First-principles data

Task: estimate the r²SCAN+rVV10 result for the Y7Ge6Se20(001) surface (P2/m).
Answer: E_surf 0.13 J m⁻²